r2SCAN+rVV10 predicts that the Ge2Sb2Te5(0001)/RbDyS2(0001) interface has a work of separation of 0.267 J/m², a shortest distance across of 3.83 Å and an interface dipole of 2.32 eV.
r2SCAN+rVV10 predicts that the Mg3Sb2(0001)/Sm2O2Se(01-11) interface has a work of separation of 0.851 J/m², a shortest distance across of 1.98 Å and an interface dipole of 0.00205 eV.
r2SCAN+rVV10 gives the ZnSe(110)/hexagonal Si3N4(10-10) interface a work of separation of 1.12 J/m², a shortest distance across of 1.99 Å and an interface dipole of -0.520 eV.
r2SCAN+rVV10 gives the Pt3Ge2(001)/LaRh(010) interface a work of separation of 2.42 J/m², a shortest distance across of 2.37 Å and a contact potential of 2.20 eV.